{"compound": "cubic LuNiSb(110)/cubic potassium oxide (110) interface, coincidence cell 2", "method": "r²SCAN+rVV10", "work of separation W_sep [J/m^2]": 1.30, "closest atomic contact across the interface [Å]": 2.01, "potential step due to the interface dipole [eV]": 2.94}
{"compound": "P21/m Nb2Se3(10-1) on Fm-3m Cu(110), fit 3", "method": "r²SCAN+rVV10", "work of separation W_sep [J/m^2]": 1.31, "closest atomic contact across the interface [Å]": 2.33, "ΔΦ (Nb2Se3 relative to Cu) [eV]": 0.375}
{"compound": "P4/nmm WO3(001) on Pnma Sb2S3(100)", "method": "r²SCAN+rVV10", "work of separation W_sep [J/m^2]": 0.165, "closest atomic contact across the interface [Å]": 2.75, "potential step due to the interface dipole [eV]": 0.645}
{"compound": "cubic iron(110)/orthorhombic InSbS3(001) interface", "method": "r²SCAN+rVV10", "remark": "this method failed a lab check: work of separation", "work of separation W_sep [J/m^2]": 2.09}
{"compound": "monoclinic yttrium tantalate (010)/orthorhombic Ag3PSe4(010) interface", "method": "r²SCAN+rVV10", "work of separation W_sep [J/m^2]": 0.400, "closest atomic contact across the interface [Å]": 3.18, "potential step due to the interface dipole [eV]": 0.375}
{"compound": "tetragonal barium trisulfide (001)/cubic indium phosphide (110) interface, coincidence cell 3", "method": "r²SCAN+rVV10", "work of separation W_sep [J/m^2]": 0.676, "closest atomic contact across the interface [Å]": 2.07, "potential step due to the interface dipole [eV]": 0.0667}
{"compound": "cubic cadmium sulfide (110)/monoclinic SrBi2O4(100) interface, coincidence cell 2", "method": "r²SCAN+rVV10", "work of separation W_sep [J/m^2]": 0.324, "closest atomic contact across the interface [Å]": 2.26, "potential step due to the interface dipole [eV]": 1.22}
{"compound": "hexagonal chromium aluminum carbide (0001)/tetragonal Rb2HgO2(110) interface", "method": "r²SCAN+rVV10", "remark": "this method failed a lab check: work of separation", "work of separation W_sep [J/m^2]": 2.57}
{"compound": "Im-3m W(111) on P-3m1 CaMg2Sb2(0001)", "method": "r²SCAN+rVV10", "remark": "this method failed a lab check: work of separation", "work of separation W_sep [J/m^2]": 2.73}
{"compound": "cubic rubidium bromide (100)/hafnium oxide (001) [Pbca] interface", "method": "r²SCAN+rVV10", "work of separation W_sep [J/m^2]": 0.521, "closest atomic contact across the interface [Å]": 2.78, "potential step due to the interface dipole [eV]": -2.23}
{"compound": "P-3m1 HfS2(0001) on Ibam SiSe2(010)", "method": "r²SCAN+rVV10", "work of separation W_sep [J/m^2]": 0.201, "closest atomic contact across the interface [Å]": 3.56, "potential step due to the interface dipole [eV]": 0.187}
{"compound": "cubic ScPt3(100)/rhombohedral RbDyS2(11-20) interface, coincidence cell 2", "method": "r²SCAN+rVV10", "remark": "this method failed a lab check: work of separation", "work of separation W_sep [J/m^2]": 1.41}